Sc-Hf-Zr compound ScHfZr$_6$ (P$\bar{6}$m2) | DFT-LDA (remark: doubtful: it includes the strain energy of another functional's geometry) | ΔE$_f$: 0.0 eV per atom
Ag-Cu compound AgCu$_7$ (P$\bar{6}$m2) | r2SCAN+rVV10 (remark: doubtful: it includes the strain energy of another functional's geometry) | ΔE$_f$: 0.3 eV per atom
TiFe2In (P4/mmm) | DFT (PBEsol) | ΔE$_f$: -0.1 eV per atom
RuLaSbO$_6$ (P312) | vdW-DF-cx | ΔE$_f$: -2.0 eV per atom